Simulation summary

Compound & Symmetry & Theory & Remark & Formation energy from the elements [eV/atom] \\
\hline
Eu2Zn7Al & P-4m2 & HSE06 hybrid DFT & - & -0.23 \\
Hf4SnSe8Te2 & P3m1 & DFT-LDA & doubtful: it includes the strain energy of another functional's geometry & -1.04 \\
SrAlB2O6 & R-3 & RPA@r2SCAN & doubtful: it includes the strain energy of another functional's geometry & -2.78 \\
V4CrFe3 & P4/mmm & WC & doubtful: it includes the strain energy of another functional's geometry & -0.17 \\
AuSbO2 & R-3m & MS0 & - & -0.03 \\
K4Co7O16 & P21 & r2SCAN meta-GGA & - & -1.22 \\
Hf4FeCu3 & Pmmm & r2SCAN meta-GGA & doubtful: it includes the strain energy of another functional's geometry & -0.10 \\
ordered In0.75Al0.25Sb & R-3m & HSE06 hybrid DFT & doubtful: it includes the strain energy of another functional's geometry & 0.00 \\
ordered OsAl1.5Ga0.5 & C2 & WC & - & -0.44 \\
Ta4CoNi & Cmme & DFT (PBEsol) & - & -0.26 \\
In2B3NSb4 & R3m & MACE-MPA-0 (machine-learned potential) & - & 0.45 \\
Mn2Pd4InAs & R-3m & DFT (PBEsol) & - & -0.28 \\
CsBe4As2P & C2/m & r2SCAN meta-GGA & - & -0.30 \\
HfTi2Se6 & C2/m & r2SCAN+D3(BJ) & - & -1.37 \\
Zr3Bi2P & Cmcm & r2SCAN+SOC & doubtful: it includes the strain energy of another functional's geometry & -0.73 \\
La6GePb2 & Amm2 & DFT (PBEsol) & - & -0.56 \\